Relaxed structures from a DFT study of Pb on N's site in free-standing monolayer h-BN

They can include metastable forms and reference structures, such as a clean host or a free molecule. Learned potentials proposed many of the starting structures, and made any amorphous part.

A slab (B81N80Pb, charge +2, net moment 1 μB), relaxed in HSE06:
162
Lattice="22.4557 0 0 -11.2278 19.4472 0 0 0 16" pbc="T T F"
B 7.497 0.001 6.682
B 9.985 0.002 6.662
B 12.474 0.002 6.68
B 14.963 0.003 6.737
N 7.488 1.442 6.69
N 9.981 1.442 6.657
N 12.474 1.443 6.663
N 14.967 1.444 6.711
B 6.255 2.166 6.735
B 8.74 2.165 6.675
B 11.227 2.165 6.655
B 13.714 2.166 6.675
B 16.197 2.169 6.742
N 8.732 3.604 6.69
N 11.226 3.604 6.656
N 13.719 3.605 6.665
N 16.211 3.606 6.724
B 7.493 4.327 6.736
B 9.981 4.327 6.677
B 12.47 4.327 6.659
B 14.957 4.33 6.686
N 9.978 5.765 6.695
N 12.472 5.766 6.668
N 14.965 5.766 6.684
B 8.735 6.487 6.736
B 11.225 6.487 6.688
B 13.715 6.488 6.677
B 16.205 6.491 6.711
N 11.225 7.926 6.712
N 13.719 7.926 6.691
N 16.214 7.926 6.711
B 9.98 8.645 6.747
B 12.471 8.646 6.71
B 14.964 8.647 6.703
B 17.457 8.648 6.735
N -4.992 10.084 6.731
N 12.473 10.086 6.737
N 14.968 10.086 6.717
B -3.745 10.804 6.746
B 13.72 10.803 6.735
B 16.215 10.804 6.723
N -6.239 12.245 6.73
N -3.742 12.242 6.734
B -4.989 12.961 6.726
B -2.493 12.962 6.737
B 14.971 12.959 6.749
N -4.99 14.404 6.721
N -2.493 14.403 6.717
N 0.003 14.403 6.744
B -6.233 15.117 6.738
B -3.738 15.121 6.708
B -1.244 15.123 6.716
N -6.236 16.564 6.738
N -3.741 16.565 6.694
N -1.245 16.565 6.693
N 1.251 16.566 6.726
B -4.981 17.281 6.707
B -2.489 17.285 6.682
B 0.003 17.286 6.694
B 2.495 17.286 6.741
N -4.987 18.727 6.703
N -2.493 18.727 6.669
N 0.002 18.727 6.673
N 2.497 18.729 6.714
B -6.215 19.445 6.743
B 17.449 0.004 6.843
N 4.995 1.44 6.761
N 17.457 1.445 6.811
B 3.781 2.169 6.84
N 6.238 3.602 6.767
B 5.007 4.329 6.843
B 17.441 4.336 6.77
N 7.485 5.763 6.762
N 17.459 5.766 6.752
B 6.245 6.487 6.816
B 18.696 6.494 6.792
N -3.746 7.924 6.773
N 6.238 7.922 6.828
N 8.732 7.925 6.761
B -2.501 8.647 6.802
B 7.488 8.645 6.801
N -2.495 10.08 6.779
N 0.001 10.077 6.834
N 7.486 10.084 6.821
N 9.98 10.086 6.778
B -1.248 10.803 6.792
B 1.25 10.803 6.835
B 6.24 10.803 6.842
B 8.734 10.803 6.813
B 11.227 10.802 6.772
N -1.246 12.24 6.766
N 1.25 12.24 6.806
N 3.745 12.243 6.838
N 8.735 12.247 6.845
N 11.227 12.247 6.809
N 13.721 12.246 6.76
B 0.002 12.963 6.772
B 2.497 12.963 6.812
B 4.992 12.963 6.845
B 9.981 12.959 6.848
B 12.475 12.958 6.8
N -7.486 14.405 6.763
N 2.499 14.404 6.79
N 4.995 14.407 6.843
N 12.475 14.408 6.836
B 1.25 15.124 6.752
B 3.744 15.124 6.807
B 13.727 15.112 6.808
N -8.73 16.567 6.832
N 3.747 16.568 6.788
B -7.471 17.27 6.783
B 4.987 17.286 6.82
N -7.477 18.724 6.79
N 4.993 18.731 6.798
N 2.505 1.427 6.892
B 18.667 2.179 6.878
N 3.741 3.596 6.908
N 18.702 3.607 6.857
B 19.921 4.348 6.917
N -2.502 5.764 6.868
N 4.99 5.759 6.864
B -1.258 6.492 6.902
B 3.752 6.484 6.911
N -1.249 7.916 6.86
N 1.247 7.913 6.914
N 3.742 7.915 6.893
B 0 8.645 6.871
B 2.499 8.644 6.892
B 4.995 8.644 6.858
N 2.496 10.078 6.863
N 4.991 10.081 6.854
B 3.746 10.803 6.852
N 6.241 12.246 6.853
B 7.487 12.962 6.862
N 7.491 14.411 6.888
N 9.983 14.41 6.894
B 6.238 15.122 6.87
B 8.735 15.119 6.915
B 11.23 15.112 6.891
N 6.244 16.571 6.875
N 11.232 16.575 6.95
B 7.479 17.28 6.925
B 12.487 17.256 6.906
N 7.488 18.734 6.93
B -8.691 19.428 6.868
B 19.929 -0.001 7.011
N 19.94 1.443 7.014
B 2.518 4.327 7.006
N -0.003 5.75 6.98
N 2.492 5.748 6.981
B 1.252 6.488 6.962
N 8.741 16.579 6.964
B 9.983 17.269 7.001
N -9.966 18.74 6.952
B 1.35 2.169 7.075
N -1.259 3.608 7.064
N 1.229 3.567 7.126
B -0.012 4.342 7.056
N 9.993 18.766 7.086
B 11.255 19.356 7.054
B 21.066 2.228 7.211
Pb 0.023 1.642 9.345

A slab (B81N80Pb, charge +1), relaxed in HSE06:
162
Lattice="22.4557 0 0 -11.2278 19.4472 0 0 0 16" pbc="T T F"
Pb -0.087 1.389 6.642
B 1.467 2.287 8.168
N 2.564 1.488 8.61
N 1.323 3.638 8.608
B 2.497 0.061 8.755
N -1.19 3.485 8.797
B 0.054 4.293 8.754
N -10.053 18.835 8.798
B 22.335 0.018 8.92
B 21.163 2.047 8.92
B 3.796 2.193 8.896
B 19.986 4.266 8.939
B 2.55 4.352 8.895
N -2.469 5.707 8.947
N 0.018 5.72 8.913
N -8.768 16.616 8.95
B 12.44 17.336 8.941
N -7.513 18.763 8.915
B 4.989 0.019 9.012
N 5.01 1.457 9.048
N 3.785 3.626 8.958
N 2.519 5.771 9.047
B -3.726 6.453 9.017
B -1.231 6.452 8.962
B 1.264 6.472 9.012
N -3.73 7.895 9.034
N -1.239 7.891 9.025
B -2.488 8.623 9.044
N -7.504 14.43 9.036
B -6.251 15.142 9.045
B -8.75 15.155 9.02
N -6.262 16.589 9.026
B -7.504 17.316 8.963
N 18.733 3.574 9.071
B 5.024 4.341 9.117
B 17.473 4.31 9.116
N 17.48 5.743 9.072
B 16.227 6.475 9.117
N 1.252 7.906 9.089
N 16.227 7.914 9.099
B -4.981 8.63 9.068
B 0.004 8.627 9.08
B 14.978 8.643 9.131
N -4.988 10.074 9.073
N -2.495 10.066 9.078
N -0.002 10.067 9.131
N 14.974 10.086 9.112
B -6.236 10.805 9.085
B -3.742 10.796 9.081
B -1.25 10.792 9.121
B 13.727 10.811 9.132
N -3.75 12.24 9.096
N -6.245 12.251 9.073
N 13.72 12.257 9.102
B -7.492 12.979 9.07
B -4.997 12.969 9.081
B -2.503 12.96 9.135
B 12.474 12.976 9.12
N -5.006 14.415 9.079
N 12.466 14.427 9.075
B -3.754 15.129 9.121
B 11.221 15.138 9.12
N -3.759 16.573 9.131
N 11.214 16.597 9.075
B -5.002 17.297 9.08
N -5.002 18.739 9.088
B 7.482 0.007 9.168
N 7.493 1.447 9.2
N 19.941 1.408 9.174
B 18.688 2.148 9.189
B 6.259 2.174 9.151
N 6.259 3.612 9.182
N 16.228 3.594 9.201
B 7.505 4.333 9.244
B 14.976 4.32 9.214
N 5.01 5.775 9.183
N 12.487 5.765 9.246
N 14.982 5.758 9.176
B 3.765 6.494 9.152
B 6.257 6.494 9.245
B 13.732 6.484 9.202
N 3.752 7.927 9.202
N 11.239 7.929 9.246
N 13.733 7.925 9.179
B 2.499 8.637 9.17
B 12.485 8.648 9.204
N 2.493 10.075 9.212
N 9.988 10.092 9.25
N 12.482 10.091 9.18
B 1.243 10.794 9.191
B 11.234 10.811 9.205
N -1.255 12.234 9.155
N 1.239 12.234 9.228
N 11.23 12.256 9.181
B -0.009 12.956 9.207
B 9.982 12.97 9.219
N -2.508 14.404 9.155
N -0.012 14.398 9.235
N 9.979 14.418 9.206
B -1.259 15.122 9.206
N -1.261 16.564 9.226
B -2.506 17.288 9.189
B 9.957 17.271 9.192
N -2.504 18.729 9.209
N 9.942 18.726 9.176
B 8.677 19.415 9.245
B 9.974 0.001 9.257
B 12.465 -0.002 9.306
N 9.983 1.442 9.271
N 12.474 1.44 9.299
N 14.966 1.437 9.302
N 17.456 1.431 9.281
B 8.742 2.167 9.25
B 11.23 2.163 9.287
B 13.719 2.161 9.289
B 16.206 2.157 9.264
N 8.746 3.607 9.268
N 11.237 3.604 9.283
N 13.731 3.601 9.26
B 9.993 4.328 9.28
B 12.483 4.325 9.265
N 7.501 5.771 9.264
N 9.993 5.768 9.28
B 8.748 6.491 9.279
B 11.24 6.488 9.26
N 6.249 7.931 9.27
N 8.745 7.931 9.281
B 5 8.648 9.253
B 7.497 8.651 9.283
B 9.991 8.65 9.262
N 4.993 10.085 9.275
N 7.492 10.09 9.288
B 3.741 10.798 9.26
B 6.241 10.804 9.292
B 8.739 10.809 9.27
N 3.736 12.238 9.287
N 6.236 12.244 9.304
N 8.736 12.251 9.265
B 2.486 12.956 9.274
B 4.983 12.957 9.31
B 7.483 12.961 9.294
N 2.484 14.397 9.3
N 4.98 14.398 9.332
N 7.48 14.403 9.307
B 1.235 15.118 9.28
B 3.729 15.116 9.33
B 6.225 15.113 9.336
B 8.723 15.118 9.269
N 1.235 16.56 9.298
N 3.729 16.558 9.346
N 8.72 16.563 9.285
B -0.012 17.283 9.271
B 2.48 17.28 9.328
B 7.462 17.266 9.334
N -0.009 18.725 9.283
N 2.484 18.722 9.329
N 7.457 18.711 9.332
B 3.725 19.443 9.332
B 6.208 19.438 9.332
N 6.223 16.556 9.356
B 4.972 17.276 9.358
N 4.974 18.719 9.354

A slab (B81N80Pb, charge +1, net moment 2 μB), relaxed in HSE06:
162
Lattice="22.4557 0 0 -11.2278 19.4472 0 0 0 16" pbc="T T F"
N 11.227 3.602 6.647
B 12.474 4.323 6.647
N 12.475 5.763 6.642
B 11.227 6.483 6.642
B 13.721 6.484 6.646
N 8.733 7.923 6.649
N 11.227 7.923 6.643
N 13.722 7.923 6.642
B 7.487 8.644 6.647
B 9.981 8.643 6.646
B 12.474 8.643 6.643
B 14.968 8.644 6.647
N 4.99 10.083 6.643
N 7.485 10.084 6.638
N 9.98 10.084 6.65
N 14.969 10.084 6.648
B 6.238 10.804 6.639
B 8.733 10.803 6.648
N 3.743 12.245 6.65
N 6.238 12.245 6.645
B 7.486 0.002 6.709
B 9.98 0.001 6.664
B 12.474 0.001 6.667
B 14.968 0.002 6.718
N 7.484 1.442 6.71
N 9.979 1.442 6.661
N 12.475 1.442 6.66
N 14.971 1.442 6.711
B 8.735 2.163 6.679
B 11.227 2.162 6.652
B 13.72 2.163 6.674
N 6.237 3.603 6.741
N 8.732 3.602 6.674
N 13.723 3.602 6.662
N 16.218 3.602 6.734
B 7.489 4.325 6.696
B 9.981 4.323 6.655
B 14.966 4.324 6.683
N 4.99 5.762 6.734
N 7.485 5.763 6.68
N 9.98 5.763 6.651
N 14.97 5.762 6.666
N 17.464 5.762 6.734
B 3.748 6.487 6.745
B 6.241 6.485 6.689
B 8.734 6.484 6.658
B 16.213 6.485 6.683
N -3.744 7.922 6.711
N 1.247 7.919 6.749
N 3.742 7.922 6.695
N 6.237 7.923 6.66
N 16.217 7.923 6.663
B -2.498 8.645 6.718
B -0.001 8.645 6.736
B 2.496 8.645 6.703
B 4.992 8.645 6.663
B 17.462 8.645 6.675
N -4.991 10.083 6.66
N -2.496 10.082 6.688
N -0.001 10.081 6.698
N 2.494 10.082 6.672
N 12.475 10.084 6.652
B -6.239 10.804 6.653
B -3.745 10.804 6.668
B -1.249 10.805 6.686
B 1.247 10.804 6.679
B 3.743 10.804 6.652
B 11.227 10.802 6.659
B 13.722 10.802 6.655
N -6.239 12.245 6.661
N -3.744 12.244 6.662
N -1.249 12.244 6.671
N 1.247 12.244 6.667
N 8.733 12.245 6.663
N 11.227 12.244 6.682
N 13.722 12.245 6.675
B -4.992 12.964 6.664
B -2.496 12.965 6.665
B -0.001 12.965 6.669
B 2.495 12.965 6.661
B 4.99 12.964 6.654
B 7.485 12.962 6.666
B 9.98 12.96 6.692
B 12.475 12.96 6.697
B 14.97 12.962 6.679
N -7.487 14.406 6.71
N -4.993 14.407 6.679
N -2.497 14.406 6.666
N -0.001 14.406 6.667
N 2.495 14.406 6.669
N 4.991 14.407 6.676
N 7.486 14.406 6.7
N 9.98 14.405 6.738
N 12.474 14.405 6.743
B -6.239 15.124 6.709
B -3.744 15.126 6.676
B -1.249 15.126 6.666
B 1.247 15.126 6.669
B 3.742 15.126 6.681
B 6.237 15.124 6.708
B 8.731 15.118 6.75
N -6.242 16.569 6.747
N -3.746 16.568 6.689
N -1.249 16.568 6.666
N 1.247 16.568 6.672
N 3.744 16.568 6.701
B -4.99 17.286 6.727
B -2.496 17.287 6.676
B -0.001 17.287 6.665
B 2.494 17.287 6.686
B 4.988 17.286 6.739
N -4.995 18.729 6.747
N -2.498 18.729 6.679
N -0.001 18.728 6.662
N 2.496 18.729 6.688
B 4.996 0.001 6.82
B 17.458 0.001 6.831
N 4.99 1.442 6.825
N 17.464 1.442 6.831
B 6.244 2.164 6.754
B 16.21 2.164 6.754
B 4.999 4.327 6.78
B 17.456 4.327 6.778
N -2.497 5.762 6.831
N 2.495 5.762 6.819
B -1.252 6.488 6.83
B 1.25 6.488 6.821
B 18.706 6.487 6.754
N -1.249 7.919 6.759
B 11.227 15.115 6.783
B 13.723 15.118 6.755
N -8.734 16.565 6.825
N 6.24 16.569 6.753
N 8.733 16.566 6.823
B -7.483 17.281 6.82
B 7.481 17.281 6.825
N 4.993 18.729 6.761
B 3.764 2.169 6.918
B 18.691 2.169 6.924
N 3.744 3.603 6.879
N 18.71 3.603 6.882
B 2.512 4.336 6.916
B 19.942 4.337 6.924
N -0.001 5.758 6.896
N 11.227 16.564 6.882
B 9.976 17.264 6.919
B 12.479 17.264 6.92
N -7.49 18.73 6.889
N 7.488 18.73 6.898
B -0.001 4.342 7.042
B -8.717 19.438 7.037
B 8.715 19.438 7.044
N 2.504 1.44 7.09
N 19.95 1.44 7.099
N -1.252 3.61 7.098
N 1.251 3.61 7.088
N -9.975 18.72 7.09
N 9.975 18.72 7.09
B 1.356 2.224 7.332
B 21.098 2.225 7.34
B 11.227 19.321 7.332
Pb 0.006 1.436 9.362

A slab (B81N80Pb, net moment 1 μB), relaxed in HSE06:
162
Lattice="22.4557 0 0 -11.2278 19.4472 0 0 0 16" pbc="T T F"
Pb -0.009 1.44 6.588
B 1.44 2.267 8.242
B 21.093 2.153 8.524
B 11.168 19.357 8.537
N 2.548 1.468 8.724
N 1.297 3.629 8.719
B 2.499 0.029 8.816
N -1.24 3.573 8.779
B 0.026 4.307 8.809
N -9.999 18.75 8.784
N 19.926 1.426 8.906
N 9.952 18.709 8.905
B 3.768 2.173 9.016
B -2.485 4.303 8.997
B 2.517 4.335 9.01
N 0.008 5.74 9.019
B -9.99 17.305 8.995
N -7.498 18.745 9.029
B 8.704 19.432 8.977
B 4.985 0.009 9.144
B 18.695 2.155 9.093
N 3.764 3.613 9.081
N 18.716 3.593 9.091
N -2.486 5.743 9.091
B -1.238 6.465 9.095
B 1.252 6.472 9.132
N -8.744 16.584 9.089
N 11.223 16.574 9.082
B -7.494 17.302 9.1
B 9.966 17.276 9.084
N 5 1.447 9.175
N 17.458 1.436 9.234
B 5.001 4.328 9.234
B 17.47 4.316 9.202
N 2.505 5.766 9.163
N 17.471 5.756 9.22
B -3.734 6.47 9.179
N -3.737 7.912 9.22
N -1.243 7.907 9.183
N 1.248 7.913 9.223
B -2.49 8.632 9.22
B 0.002 8.634 9.226
N -7.492 14.415 9.217
N 12.473 14.414 9.207
B -8.739 15.139 9.172
B -6.244 15.135 9.224
B 11.226 15.133 9.188
N -6.248 16.577 9.191
N 8.725 16.563 9.22
B -4.997 17.292 9.239
B 7.477 17.28 9.241
N -4.998 18.732 9.238
N 7.474 18.721 9.172
B 6.228 19.443 9.248
B 7.48 0.002 9.311
N 7.487 1.442 9.335
B 6.243 2.165 9.278
B 16.213 2.159 9.298
N 6.245 3.605 9.304
N 16.222 3.599 9.284
B 14.974 4.32 9.332
N 4.997 5.767 9.297
N 14.975 5.761 9.324
B 3.749 6.484 9.266
B 16.224 6.479 9.278
N 3.745 7.923 9.319
N 13.727 7.924 9.341
N 16.222 7.92 9.284
B -4.985 8.637 9.259
B 2.494 8.637 9.294
B 14.975 8.643 9.31
N -4.989 10.08 9.272
N -2.494 10.075 9.26
N -0.001 10.075 9.279
N 2.493 10.078 9.334
N 12.478 10.087 9.334
N 14.972 10.085 9.299
B -6.236 10.805 9.281
B -3.741 10.8 9.272
B -1.248 10.798 9.283
B 1.245 10.798 9.321
B 11.23 10.808 9.34
B 13.725 10.808 9.304
N -6.24 12.248 9.27
N -3.745 12.243 9.285
N -1.251 12.24 9.311
N 1.244 12.239 9.348
N 11.229 12.25 9.307
N 13.722 12.25 9.274
B -7.487 12.972 9.254
B -4.993 12.967 9.273
B -2.498 12.963 9.304
B -0.004 12.961 9.339
B 9.981 12.969 9.313
B 12.475 12.972 9.265
N -4.997 14.41 9.264
N -2.501 14.405 9.316
N 7.483 14.405 9.342
N 9.98 14.41 9.265
B -3.748 15.128 9.291
B -1.253 15.124 9.345
B 8.729 15.123 9.28
N -3.75 16.569 9.292
N 6.232 16.563 9.325
B -2.501 17.287 9.336
B 4.984 17.283 9.348
N 4.985 18.724 9.332
B 9.976 0 9.386
B 12.472 -0.001 9.403
N 9.98 1.44 9.4
N 12.475 1.44 9.407
N 14.968 1.439 9.36
B 8.734 2.162 9.38
B 11.228 2.161 9.41
B 13.722 2.16 9.385
N 8.737 3.603 9.394
N 11.231 3.602 9.412
N 13.726 3.601 9.378
B 7.49 4.324 9.364
B 9.984 4.323 9.407
B 12.479 4.322 9.395
N 7.49 5.765 9.381
N 9.985 5.764 9.406
N 12.48 5.763 9.386
B 6.242 6.485 9.358
B 8.737 6.485 9.399
B 11.232 6.484 9.394
B 13.728 6.483 9.353
N 6.241 7.926 9.381
N 8.737 7.926 9.399
N 11.232 7.926 9.382
B 4.992 8.643 9.364
B 7.488 8.646 9.395
B 9.984 8.646 9.387
B 12.479 8.646 9.354
N 4.99 10.083 9.382
N 7.487 10.086 9.394
N 9.983 10.087 9.372
B 3.74 10.8 9.368
B 6.238 10.804 9.391
B 8.735 10.807 9.377
N 3.74 12.241 9.382
N 6.237 12.244 9.388
N 8.734 12.248 9.358
B 2.491 12.961 9.373
B 4.987 12.962 9.387
B 7.484 12.964 9.365
N -0.005 14.402 9.358
N 2.491 14.402 9.384
N 4.987 14.403 9.382
B 1.243 15.122 9.379
B 3.738 15.122 9.385
B 6.234 15.122 9.353
N -1.253 16.565 9.36
N 1.242 16.564 9.391
N 3.738 16.563 9.382
B -0.005 17.285 9.385
B 2.49 17.284 9.391
N -2.5 18.728 9.352
N -0.004 18.726 9.399
N 2.491 18.725 9.395
B 3.738 19.445 9.366

A slab (B81N80Pb, net moment 1 μB), relaxed in HSE06:
162
Lattice="22.4557 0 0 -11.2278 19.4472 0 0 0 16" pbc="T T F"
Pb -0.014 1.432 6.624
B 1.433 2.268 8.272
B 21.098 2.154 8.572
B 11.167 19.355 8.573
N 2.544 1.468 8.748
N 1.295 3.63 8.748
B 2.497 0.029 8.847
N -1.239 3.574 8.822
B 0.026 4.309 8.847
N -10 18.749 8.822
N 19.93 1.426 8.947
N 9.953 18.708 8.947
B 3.767 2.174 9.024
B -2.484 4.304 9.04
B 2.518 4.336 9.024
B -9.99 17.305 9.04
B 8.705 19.431 9.013
B 18.697 2.155 9.125
N 3.765 3.614 9.081
N 18.718 3.594 9.128
N -2.485 5.744 9.137
N 0.009 5.741 9.057
B -1.237 6.466 9.139
N -8.743 16.584 9.136
N 11.223 16.574 9.127
B -7.494 17.304 9.138
B 9.967 17.275 9.124
N -7.499 18.745 9.057
B 4.986 0.01 9.154
N 5 1.448 9.173
B 5.003 4.329 9.214
B 17.472 4.317 9.234
N 2.506 5.767 9.173
B -3.732 6.47 9.226
B 1.254 6.474 9.155
N -1.242 7.908 9.226
N 1.249 7.914 9.241
B -8.738 15.141 9.225
B 11.227 15.134 9.232
N -6.248 16.578 9.226
N 8.725 16.562 9.249
N -4.997 18.733 9.241
N 7.474 18.721 9.194
B 7.482 0.004 9.293
B 9.978 0.001 9.35
N 7.489 1.444 9.303
N 14.968 1.439 9.347
N 17.458 1.436 9.25
B 6.245 2.166 9.255
B 8.736 2.163 9.334
B 16.214 2.159 9.304
N 6.248 3.607 9.27
N 8.739 3.604 9.341
N 16.223 3.599 9.3
B 7.493 4.326 9.318
B 14.975 4.321 9.339
N 5 5.768 9.27
N 7.493 5.767 9.332
N 14.977 5.761 9.345
N 17.473 5.756 9.259
B 3.751 6.486 9.255
B 6.245 6.487 9.318
B 16.225 6.48 9.315
N -3.736 7.912 9.272
N 3.747 7.925 9.303
N 6.243 7.927 9.341
N 16.224 7.921 9.331
B -4.983 8.638 9.313
B -2.489 8.633 9.269
B 0.003 8.634 9.256
B 2.496 8.638 9.293
B 4.994 8.645 9.334
N -4.987 10.081 9.329
N -2.493 10.076 9.306
N 0 10.076 9.303
N 2.495 10.079 9.328
B -6.235 10.806 9.339
B -3.74 10.801 9.322
B -1.247 10.798 9.315
B 1.247 10.799 9.327
B 3.742 10.801 9.349
N -6.239 12.249 9.328
N -3.744 12.244 9.329
N -1.25 12.24 9.335
N 1.245 12.24 9.349
N 11.23 12.251 9.343
N 13.724 12.251 9.331
B -7.486 12.973 9.312
B -4.992 12.968 9.322
B -2.497 12.964 9.333
B -0.003 12.962 9.347
B 9.982 12.97 9.338
B 12.477 12.973 9.314
N -7.491 14.417 9.272
N -4.996 14.411 9.305
N -2.5 14.405 9.335
N 7.483 14.404 9.346
N 9.981 14.411 9.299
N 12.474 14.415 9.258
B -6.243 15.136 9.268
B -3.747 15.129 9.315
B -1.252 15.125 9.347
B 6.234 15.122 9.35
B 8.729 15.123 9.303
N -3.749 16.57 9.303
N -1.253 16.566 9.349
N 6.232 16.563 9.327
B -4.997 17.293 9.256
B -2.5 17.288 9.327
B 4.984 17.283 9.341
B 7.477 17.28 9.258
N -2.499 18.729 9.328
N 4.985 18.724 9.327
B 6.228 19.443 9.258
B 12.472 -0.001 9.369
B 14.966 -0.002 9.35
N 9.982 1.442 9.353
N 12.475 1.44 9.369
B 11.229 2.162 9.364
B 13.722 2.161 9.361
N 11.232 3.603 9.367
N 13.727 3.601 9.363
B 9.986 4.324 9.358
B 12.48 4.323 9.369
N 9.987 5.765 9.363
N 12.481 5.764 9.373
B 8.739 6.486 9.354
B 11.234 6.485 9.372
B 13.729 6.483 9.365
N 8.739 7.927 9.363
N 11.234 7.926 9.376
N 13.729 7.925 9.37
B 7.49 8.647 9.358
B 9.986 8.647 9.372
B 12.481 8.646 9.374
B 14.976 8.644 9.355
N 4.992 10.085 9.352
N 7.489 10.087 9.366
N 9.985 10.088 9.372
N 12.48 10.088 9.369
N 14.974 10.086 9.354
B 6.239 10.805 9.363
B 8.736 10.807 9.368
B 11.232 10.809 9.364
B 13.727 10.809 9.355
N 3.741 12.242 9.364
N 6.237 12.245 9.368
N 8.735 12.248 9.361
B 2.492 12.961 9.362
B 4.988 12.962 9.368
B 7.485 12.964 9.36
N -0.004 14.403 9.357
N 2.491 14.402 9.371
N 4.987 14.403 9.368
B 1.243 15.123 9.367
B 3.738 15.123 9.37
N 1.243 16.564 9.371
N 3.738 16.563 9.367
B -0.004 17.286 9.362
B 2.49 17.284 9.37
N -0.003 18.727 9.364
N 2.491 18.725 9.369

A slab (B81N80Pb, charge -1), relaxed in HSE06:
162
Lattice="22.4557 0 0 -11.2278 19.4472 0 0 0 16" pbc="T T F"
Pb 0.006 1.442 6.541
B 1.395 2.245 8.233
B 21.064 2.247 8.227
B 11.231 19.279 8.228
N 2.527 1.452 8.734
N 19.93 1.453 8.722
N -1.273 3.624 8.729
N 1.273 3.623 8.732
N -9.973 18.694 8.732
N 9.976 18.694 8.723
B 2.487 0.005 8.812
B 19.971 0.006 8.797
B 0.001 4.312 8.809
B 3.74 2.157 9.014
B 18.716 2.157 9.002
B -2.49 4.322 9.011
B 2.491 4.321 9.011
B -9.977 17.291 9.015
B 9.979 17.291 9.003
N 3.749 3.605 9.073
N 18.708 3.605 9.069
N 0 5.75 9.073
N 11.229 16.559 9.071
N -7.495 18.733 9.078
N 7.496 18.733 9.052
B 4.977 0.002 9.184
B 17.479 0.002 9.159
N 4.991 1.441 9.183
N 17.466 1.441 9.165
B 4.982 4.317 9.221
B 17.475 4.317 9.224
N -2.494 5.762 9.187
N 2.496 5.762 9.179
B -1.242 6.47 9.185
B 1.243 6.47 9.179
B 11.228 15.136 9.226
N -8.733 16.567 9.191
N 8.733 16.566 9.165
B -7.493 17.297 9.19
B 7.494 17.297 9.158
B 14.979 0 9.328
N 7.483 1.44 9.348
N 14.974 1.44 9.333
B 6.23 2.158 9.278
B 16.227 2.158 9.266
N 6.237 3.601 9.293
N 16.22 3.6 9.291
N 4.989 5.762 9.29
N 17.468 5.761 9.305
B -3.735 6.476 9.291
B 3.737 6.477 9.274
N -1.245 7.916 9.304
N 1.246 7.916 9.294
N 3.741 7.921 9.342
B 0 8.636 9.329
B 2.491 8.636 9.344
N 7.486 14.409 9.33
N 9.981 14.408 9.291
N 12.476 14.408 9.307
B -8.734 15.135 9.295
B 6.242 15.133 9.325
B 8.735 15.134 9.265
N -6.242 16.572 9.31
N 6.242 16.571 9.269
B -4.997 17.291 9.336
B 4.997 17.29 9.298
N -4.997 18.729 9.301
N 4.997 18.728 9.27
B 7.477 0 9.351
B 9.978 -0.001 9.412
B 12.479 -0.001 9.403
N 9.98 1.44 9.411
N 12.477 1.44 9.406
B 8.728 2.159 9.387
B 11.228 2.159 9.415
B 13.728 2.159 9.379
N 8.731 3.6 9.395
N 11.228 3.6 9.424
N 13.725 3.6 9.395
B 7.479 4.319 9.359
B 9.979 4.32 9.419
B 12.478 4.319 9.421
B 14.978 4.318 9.363
N 7.484 5.761 9.381
N 9.98 5.762 9.43
N 12.477 5.761 9.436
N 14.973 5.761 9.395
B 6.232 6.479 9.356
B 8.73 6.481 9.415
B 11.228 6.481 9.441
B 13.727 6.481 9.43
B 16.225 6.478 9.378
N -3.74 7.92 9.369
N 6.236 7.922 9.39
N 8.732 7.923 9.428
N 11.228 7.923 9.45
N 13.725 7.923 9.45
N 16.221 7.922 9.423
B -4.985 8.64 9.416
B -2.49 8.636 9.367
B 4.986 8.64 9.38
B 7.483 8.643 9.414
B 9.98 8.644 9.44
B 14.974 8.643 9.447
N -4.988 10.083 9.449
N -2.493 10.08 9.421
N 0 10.08 9.393
N 2.494 10.081 9.392
N 4.989 10.084 9.404
N 7.485 10.085 9.419
N 9.98 10.085 9.434
N 12.476 10.085 9.45
B -3.74 10.802 9.445
B -1.246 10.8 9.421
B 1.247 10.801 9.405
B 3.741 10.802 9.405
B 6.236 10.805 9.409
B 8.732 10.808 9.417
B 11.228 10.809 9.429
B 13.724 10.808 9.447
N -1.247 12.244 9.447
N 1.248 12.244 9.43
N 3.743 12.245 9.413
N 6.238 12.246 9.4
N 8.733 12.247 9.391
N 11.228 12.247 9.395
N 13.723 12.248 9.424
B -7.486 12.971 9.419
B -4.99 12.968 9.447
B 0 12.964 9.441
B 2.495 12.965 9.421
B 4.991 12.968 9.397
B 7.486 12.97 9.375
B 9.981 12.973 9.362
B 12.475 12.973 9.379
N -7.486 14.409 9.373
N -4.992 14.409 9.425
N -2.496 14.406 9.45
N 0 14.406 9.445
N 2.496 14.406 9.417
N 4.992 14.408 9.375
B -6.242 15.134 9.372
B -3.745 15.129 9.426
B -1.248 15.126 9.444
B 1.249 15.126 9.427
B 3.745 15.128 9.385
N -3.745 16.568 9.4
N -1.248 16.567 9.435
N 1.249 16.567 9.419
N 3.746 16.568 9.362
B -2.498 17.288 9.412
B 0 17.287 9.425
B 2.499 17.287 9.387
N -2.498 18.727 9.4
N 0 18.727 9.42
N 2.499 18.727 9.379
B 12.477 8.644 9.453
N 14.972 10.085 9.459
B -6.235 10.805 9.455
N -6.237 12.247 9.45
N -3.742 12.245 9.458
B -2.495 12.965 9.453
